Simulation summary

HSE12 predicts that trigonal ordered Rb0.5K0.5ZnP (P-3m1) has a calculated band gap of 1.78 eV. PBEsol predicts that orthorhombic Al1 Co5 Nb1 Pt1 (Amm2) has a calculated band gap of 0.00 eV. BEEF-vdW gives monoclinic Nb1 Pt1 S3 Te1 (Pm) a calculated band gap of 0.00 eV. r2SCAN gives NbTaMo7 (Fmm2) a calculated band gap of 0.00 eV. r2SCAN gives monoclinic In1 Mo1 O4 (C2/c) a calculated band gap of 0.00 eV. vdW-DF2 gives a film with its surfaces parallel to the (110) planes of ordered Hg0.5Zn0.5S (approximately 8 Å thick, indexed in the ordered unit cell, with Te on the outermost S sites) a calculated band gap of 1.29 eV. HSE06 predicts that orthorhombic ordered Cd0.6Zn0.4Se0.4Te0.6 (100) (Imm2) (film 8.7 angstroms in thickness) has a calculated band gap of 2.11 eV. PBEsol predicts that a film with its surfaces parallel to the (001) planes of Fe2 Pt1 (~11 Å thick, outermost Fe replaced by Co) has a calculated band gap of 0.00 eV. TM gives a (001) film of Ge3Te4 (about 12 Å thick) a calculated band gap of 0.00 eV. HSE06 predicts that rhombohedral Ni8 Ta5 (R-3m) has a calculated band gap of 0.00 eV. HSE06 predicts that the (11-20) surface of Ag6Cu (R-3m) (4.3 Å film) has a calculated band gap of 0.00 eV. HSE06 gives monoclinic Ni1 Y1 Zn3 (010) (P21/m) (film 4.0 angstroms in thickness) a calculated band gap of 0.00 eV. HSE12s gives a (010) film of V3W3Cr2 (about 8 Å thick ({110} on the underlying tetragonal axes), with Mo for the outermost V) a calculated band gap of 0.00 eV. r2SCAN+SOC gives tetragonal Ge2 Mg1 Ru2 (I4/mmm) a calculated band gap of 0.00 eV. PBEsol gives cubic N1 Np1 (001) (Fm-3m) (film 9.6 angstroms in thickness) a calculated band gap of 0.00 eV. Experiment gives bulk N1 Np1 (NaCl type, Fm-3m) a band gap of 0 eV (metallic, no gap). rev-vdW-DF2 predicts that triclinic ordered ZrBr1.5Cl0.5I2 (P1) has a calculated band gap of 1.91 eV. HSE06 gives monoclinic Co1 Ge4 Ni1 Ru2 (Cm) a calculated band gap of 0.00 eV. HSE06 gives the (110) surface of Zr3Mn2Au (P4/mmm) (4.5 Å film) a calculated band gap of 0.00 eV. PBEsol predicts that In2PSb (I-42d) has a calculated band gap of 0.00 eV. HSE06 predicts that monoclinic Al1 Fe1 Ni4 (100) (C2/m) (film 7.6 angstroms in thickness) has a calculated band gap of 0.00 eV. HSE06+D3(BJ) gives GaGeSe (C2/m) a calculated band gap of 1.01 eV. HSEsol+SOC predicts that tetragonal La1 P1 Rh1 (110) (I41md) (film 4.3 angstroms in thickness) has a calculated band gap of 0.00 eV. Experiment gives bulk La1 P1 Rh1 (I41md) a band gap of 0 eV (a metal, no gap). HSE06 predicts that a (100) film of BaAg3In (about 8 Å thick, with Zn for the outermost Ag) has a calculated band gap of 0.00 eV. HISS+SOC gives orthorhombic Br1 Cl2 Li2 Rb1 (Immm) a calculated band gap of 6.57 eV. HSE06 gives rhombohedral Br1 Cu1 O2 (11-20) (R-3m) (film 6.3 angstroms in thickness) a calculated band gap of 0.00 eV. PBEsol predicts that monoclinic Al5 As1 In1 Sb5 (Pm) has a calculated band gap of 0.67 eV. HSE06 gives orthorhombic As1 P1 Sr2 Zn1 (100) (Cmc21) (film 6.3 angstroms in thickness) a calculated band gap of 0.76 eV. HSE06 predicts that monoclinic ordered Cd0.4Hg0.2Zn0.4S (010) (Cm) (film 7.9 angstroms in thickness) has a calculated band gap of 2.60 eV. MS1 predicts that the (010) surface of MgCdHg3Te5 (Imm2) (9.2 Å film) has a calculated band gap of 1.01 eV. HSE06 gives trigonal Ba1 Mo1 O6 Sb1 (11-20) (P312) (film 8.1 angstroms in thickness) a calculated band gap of 0.00 eV. HISS gives monoclinic Se6 Ti1 V2 (C2/m) a calculated band gap of 0.00 eV. r2SCAN gives orthorhombic Cs1 Rb1 Te3 (110) (Cmc21) (film 6.8 angstroms in thickness) a calculated band gap of 1.40 eV.